MoOBr* → MoBr* + O* on the Mo/N-terminated β-Mo2N(001) surface; r2SCAN+rVV10//rev-vdW-DF2 (remark: this method puts whole depositions too far uphill); energy of reaction with all species adsorbed separately: 1.38 eV
SiBr2CH3(ads) → SiBrCH3(ads) + Br(ads) on hexagonal MoSi2(10-11) (Si termination); rev-vdW-DF2 (remark: not checked against measurements; the surface itself rearranges); energy of reaction with all species adsorbed separately: -0.86 eV
surface reaction C2H4* → CH2CH* + H* over η2-CuAl(001) (Al/Cu termination, b < c < a setting); rev-vdW-DF2 (remark: not checked against measurements); energy of reaction with all species adsorbed separately: 0.82 eV
dissociation of adsorbed NiHCl into NiCl* and H* on Al-terminated Ni2Al3(10-11); r2SCAN+rVV10//rev-vdW-DF2 (remark: this method puts whole depositions too far uphill); energy of reaction with all species adsorbed separately: 0.06 eV
dissociation of adsorbed HCOOH into adsorbed COOH and H on (CH3)3CN-precovered Mo(321) (3.0 (CH3)3CN per nm²), surface cell area 1.67 nm²; rev-vdW-DF2 (remark: not checked against measurements; the layer rearranges into a lower form than its reference; the layer has a lower arrangement that the search missed; the search may have missed a lower arrangement of the layer); energy of reaction with all species adsorbed separately: -0.76 eV
step H2O* → OH* + H* on DMBD-precovered Ru(0001) (1.3 DMBD/nm²), 1.59 nm² cell, dmbd: 2,3-dimethylbutadiene; RPBE//rev-vdW-DF2 (remark: not checked against measurements); energy of reaction with all species adsorbed separately: -0.29 eV
reaction CoCp(CO)* → Co(CO)* + (Cp)* on Co/Si-terminated CoSi2(110); r2SCAN+rVV10//rev-vdW-DF2 (remark: this method puts whole depositions too far uphill); energy of reaction with all species adsorbed separately: -0.83 eV
elementary reaction ZrF4(ads) + AlI2(ads) → AlFI2(ads) + ZrF3(ads) on the Al-terminated (110) surface of ZrAl3 (D0_23); rev-vdW-DF2 (remark: this method puts whole depositions too far uphill); energy of reaction with all species adsorbed separately: 0.54 eV
the reaction N2O* → NO* + N* on Ir(111) precovered with 2.9 PF3 per nm², 1.03 nm² cell; optB88-vdW//rev-vdW-DF2 (remark: not checked against measurements); energy of reaction with all species adsorbed separately: -1.08 eV
hydroxylated α-Al2O3(0001) surface bearing 15.3 bridging OH per nm², reaction O-H* + O-Al(acac)2* → (O)2Al(acac)* + Hacac (later ligand exchange; following O-H* + Al(acac)3 → O-Al(acac)2* + Hacac; the grafted Al is bonded to one O and two OH of the surface), 1.37 nm² supercell; rev-vdW-DF2//r2SCAN+rVV10 (remark: not checked against measurements); reaction energy to the separated products: 1.67 eV; reaction energy, separated-product limit, at the best site found: 0.95 eV; E_adsorbed products − E_reactants, before desorption: 0.40 eV; gaseous product desorption energy: 1.28 eV
CH3CH2OH* decomposition to CH3CH2O* and H* on the (111) face of rhodium carrying 1.9 acetylacetonate groups per square nanometer, 1.57 nm² cell, acac: acetylacetonate; RPBE//rev-vdW-DF2 (remark: not checked against measurements); energy of reaction with all species adsorbed separately: 0.42 eV
elementary step cyclo[CH(SiH2)CHCHCHCH]_ads → cyclo[CH(SiH)CHCHCHCH]_ads + H_ads at the Si-terminated Mo5Si3(110) surface; r2SCAN+rVV10//rev-vdW-DF2 (remark: not checked against measurements); energy of reaction with all species adsorbed separately: -0.11 eV
the reaction CH2CHCH* → CHCHCH* + H* on Ni/Si-terminated NiSi(010) (axes b < a < c); RPBE//rev-vdW-DF2 (remark: not checked against measurements); energy of reaction with all species adsorbed separately: 0.14 eV
non-crystalline Si3N4 with areal densities of 4.3 fluorine atoms/nm² and 4.3 NH groups/nm², etch step (*N)SiF3 + CF4(g) → *N(CF3) + SiF4(g) (CF4 breaking the last Si-N back bond; once the site has reacted with 2 HF), at the silicon atom originally bound to fluorine at 1.57, 1.58 and 1.58 Å and to nitrogen at 1.67 Å, with the 1.67 Å bond being cleaved, 1.16 nm² slab model; HSE06-D3(BJ)//r2SCAN+rVV10 (remark: not checked against measurements; its edge-sharing tetrahedra may be unusually reactive; one patch of a glass that a learned potential made; one site of one small amorphous model; the surface is metastable, as it has a lower form); net energy change from isolated reactants to isolated products: -0.40 eV; E(adsorbed products) − E(separated reactants): -0.71 eV; desorption energy of the gas-phase product: 0.31 eV
silanol-terminated SiO2(101) in the α-cristobalite structure, α_OH = 4.9 OH/nm² (single silanols only), reaction O-Mn(C5H5)* + N2H4 → O-Mn(NHNH2)* + CpH (co-reactant's ligand exchange; following O-H* + MnCp2 → O-Mn(C5H5)* + CpH; the grafted Mn is bonded to one O and one OH of the surface), 1.63 nm² surface cell; HSE06-D3(BJ)//r2SCAN+rVV10 (remark: not checked against measurements; other bonds change too; the reference surface isn't in its lowest form); E(separated products) − E(separated reactants): 0.42 eV; reaction energy to the adsorbed product state, referenced to the separated reactants, before desorption: -0.44 eV; product desorption energy: 0.86 eV
non-crystalline SiOₓ of composition x = 1.75 (Si40O70 cell), reaction Si-O + H2 → Si-H + H-O of one molecule with one Si-O bond, lowest identified by screening such bonds; PBE0-D3(BJ) on r2SCAN+rVV10 geometries (remark: the same calculation in r2SCAN+rVV10 missed its lab check on reaction energies; the glass is a bond-switching model); energy of the product minus that of the free molecule plus the empty glass: 0.30 eV
surface reaction Al(C2H5)Cl2_ads → Al(C2H5)Cl_ads + Cl_ads on RuAl(110), Al/Ru termination; RPBE//rev-vdW-DF2 (remark: this method puts whole depositions too far uphill); energy of reaction with all species adsorbed separately: 0.16 eV
H-passivated Si(001)-(2×1) with rebonded SB step edges, reaction H* + H* → H2(g) (recombinative desorption) at the two atoms of the upper terrace's last dimer (Si-H and Ge-H), 4.73 nm² surface cell; rev-vdW-DF2//r2SCAN+rVV10 (remark: not checked against measurements); reaction energy to the separated products: 1.48 eV; E_rxn, adsorbed final state, no desorption: 1.42 eV; product desorption energy: 0.06 eV
MgF2 (110), ligand transfer F* + TiCl4 → Cl* + TiFCl3, which hands Cl to a top Mg atom (originally bonded to 5 F), 1.58 nm² surface cell; ωB97M-V//r2SCAN+rVV10 (remark: not checked against measurements; the ligand ends on another atom); energy of reaction between the separated reactants and the separated products: 0.08 eV
reaction NH* + O* → OH* + N* on Al/Cu-terminated θ-CuAl2(101); r2SCAN+rVV10//rev-vdW-DF2 (remark: not checked against measurements; the surface itself rearranges); energy of reaction with all species adsorbed separately: 0.71 eV
bond scission step CHCCHCC* → CCCHCC* + H* on the Al/Co-terminated (110) facet of CoAl at an initial coverage of 3.3 I* per nm², surface cell area 0.91 nm²; RPBE//rev-vdW-DF2 (remark: not checked against measurements); energy of reaction with all species adsorbed separately: 0.23 eV
Pd(111) with its terrace covered by 1.0 Br per nm², etch step *PdBr + *Br → PdBr2(g) (the Pd is an adatom, and takes Br from the terrace), 1.05 nm² surface cell; rev-vdW-DF2//r2SCAN+rVV10 (remark: not checked against measurements; another form of the site takes a further ligand with no barrier; its electronic state is in doubt; the open-shell product is less sure); reaction energy including product desorption: 3.83 eV
Ge(111), with one H on each top Ge atom, etch step (*Ge)SiH2F → *GeF + SiH2(g) (SiH2 leaving), 1.25 nm² cell; RPBE//r2SCAN+rVV10 (remark: r2SCAN+rVV10 missed its lab check on desorption; other bonds change too); ΔE_rxn (to separated products): 3.17 eV
dissociation of adsorbed CHNH2 into adsorbed CNH2 and H on Pt(111); rev-vdW-DF2 (remark: not checked against measurements); energy of reaction with all species adsorbed separately: -0.40 eV
bare WO3(001) slab of the monoclinic polymorph, reaction AlMe3 → AlMe2* + Me* (dissociative adsorption), 1.08 nm² surface cell; HSE06-D3(BJ)//r2SCAN+rVV10 (remark: not checked against measurements; charge probably enters the slab's conduction band, so it's sensitive to the k-mesh and method; its electronic state is in doubt); reaction energy for the lowest-energy site found, from separated reactants to product: -1.90 eV
the reaction Hf(N(CH3)2)2(NH2)(Cp)* → Hf(N(CH3)2)2Cp(NH)* + H* on Hf/N-terminated HfN(100); optB88-vdW//rev-vdW-DF2 (remark: this method puts whole depositions too far uphill); energy of reaction with all species adsorbed separately: -0.71 eV
BSG (Si30B8O72, B:Si = 4:15), reaction Si-O + H2 → Si-H + H-O of one molecule with one Si-O bond, lowest identified by screening such bonds; r2SCAN on r2SCAN+rVV10 geometries (remark: the same calculation in r2SCAN+rVV10 missed its lab check on reaction energies; the glass is a bond-switching model); energy of the product minus that of the free molecule plus the empty glass: 0.59 eV
dissociation of adsorbed CH3NH into CH3N* and H* on Al-terminated NiAl(100); optB88-vdW//rev-vdW-DF2 (remark: not checked against measurements); energy of reaction with all species adsorbed separately: 0.12 eV
2 × 1 H-covered (001) surface of cubic 3C-SiC, reaction H(g) + H* → H2(g) (abstraction by a radical) at a surface Si atom, 1.52 nm² surface cell; ωB97M-V//r2SCAN+rVV10 (remark: not checked against measurements); E(separated products) − E(separated reactants): -0.74 eV; reaction energy to the adsorbed product state, referenced to the separated reactants, before desorption: -0.78 eV; product desorption energy: 0.04 eV
H-Si(110) surface with each top Si atom singly terminated, etch step (*Si)(*SiH)2SiH + Cl2(g) → (*Si)(*SiH)SiHCl + *SiHCl (Cl2 breaking the Si-Si chain bond), 1.25 nm² surface cell; rev-vdW-DF2//r2SCAN+rVV10 (remark: not checked against measurements); energy change on forming the product from the separated reactants: -1.94 eV; energy of reaction from isolated reactants to product at the most favorable site sampled: -2.37 eV
reaction cyclo[CCHCHCHCH]* → CHCHCHCHC* on Si/Ti-terminated C54-TiSi2(131) (axes a < b < c); RPBE//rev-vdW-DF2 (remark: not checked against measurements); energy of reaction with all species adsorbed separately: 0.66 eV
amorphous Nb2O5, reaction Nb-O + HF → Nb-F + H-O of one molecule with one Nb-O bond, at one 3.99 Å bond picked for a low transition state, with the attacked Nb bonded to 6 O, and the leaving O to 2 Nb at angles of 55° and 167° to the bond; r2SCAN on r2SCAN+rVV10 geometries (remark: the same calculation in r2SCAN+rVV10 missed its lab check on reaction energies; a learned potential made the glass; other bonds change too; the search is unsure in glasses with a metal; the molecule falls apart with no barrier; the attacked bond doesn't fully break; counted from a lower form of the glass); energy of the product minus that of the free molecule plus the empty glass: -1.32 eV